La3Co4Ni2 (space group #12) / r2SCAN / lanthanum 5d occupation number per atom 2.3 / occupied La 5d band center relative to the Fermi level -2.28 eV / lanthanum 4f occupation number per atom 0.2 / occupied La 4f band center relative to the Fermi level -1.68 eV / cobalt 3d occupation number per atom 7.8 / occupied Co 3d band center relative to the Fermi level -2.29 eV
Ba2Sr8Ni (space group #2) / r2SCAN / barium 5p occupation number per atom 6.0 / occupied Ba 5p band center relative to the Fermi level -14.75 eV / nickel 3d occupation number per atom 9.2 / occupied Ni 3d band center relative to the Fermi level -1.50 eV
MgTiNi2 (space group P4/mmm) / r2SCAN / titanium 3d occupation number per atom 3.0 / occupied Ti 3d band center relative to the Fermi level -2.54 eV / nickel 3d occupation number per atom 8.9 / occupied Ni 3d band center relative to the Fermi level -2.21 eV
DySnGe (space group Cmcm) / r2SCAN / dysprosium 5d occupation number per atom 2.2 / occupied Dy 5d band center relative to the Fermi level -2.26 eV / tin 5s occupation number per atom 1.4 / occupied Sn 5s band center relative to the Fermi level -7.22 eV / tin 5p occupation number per atom 2.6 / occupied Sn 5p band center relative to the Fermi level -2.74 eV
CaIr2Ga9 (space group P6/mmm) / r2SCAN / iridium 5d occupation number per atom 8.0 / occupied Ir 5d band center relative to the Fermi level -4.02 eV / gallium 4s occupation number per atom 1.1 / occupied Ga 4s band center relative to the Fermi level -6.97 eV / gallium 4p occupation number per atom 2.1 / occupied Ga 4p band center relative to the Fermi level -4.20 eV
La3Cu6Ga5 (space group #71) / r2SCAN / gallium 4s occupation number per atom 1.2 / occupied Ga 4s band center relative to the Fermi level -6.56 eV / gallium 4p occupation number per atom 2.4 / occupied Ga 4p band center relative to the Fermi level -2.56 eV
Ti2CoGe2 (space group #12) / r2SCAN / titanium 3d occupation number per atom 2.9 / occupied Ti 3d band center relative to the Fermi level -1.86 eV / cobalt 3d occupation number per atom 8.0 / occupied Co 3d band center relative to the Fermi level -1.95 eV / germanium 4s occupation number per atom 1.4 / occupied Ge 4s band center relative to the Fermi level -9.42 eV
Mg4In3Sn (space group Pmma) / r2SCAN / tin 5p occupation number per atom 3.3 / occupied Sn 5p band center relative to the Fermi level -3.12 eV
K3BiP2S8 (space group #19) / r2SCAN+rVV10 / sulfur 3p occupation number per atom 4.7 / occupied S 3p band centre relative to the VBM -2.28 eV
Ag2MgInS4 (space group #82) / r2SCAN / silver 4d occupation number per atom 9.7 / occupied Ag 4d band center relative to the Fermi level -3.10 eV / indium 5s occupation number per atom 0.9 / occupied In 5s band center relative to the Fermi level -6.56 eV / indium 5p occupation number per atom 1.6 / sulfur 3p occupation number per atom 4.9
C12H18O4 (space group P-1) / r2SCAN+rVV10 / carbon 2p occupation number per atom 2.8 / occupied C 2p band centre relative to the VBM -3.74 eV / hydrogen 1s occupation number per atom 0.7 / occupied H 1s band centre relative to the VBM -4.28 eV / oxygen 2p occupation number per atom 4.5 / occupied O 2p band centre relative to the VBM -3.37 eV
Fe2NiIr (space group #65) / r2SCAN / iron 3d occupation number per atom 6.5 / occupied Fe 3d band center relative to the Fermi level -3.59 eV / nickel 3d occupation number per atom 8.9 / occupied Ni 3d band center relative to the Fermi level -1.88 eV / iridium 5d occupation number per atom 8.1 / occupied Ir 5d band center relative to the Fermi level -3.67 eV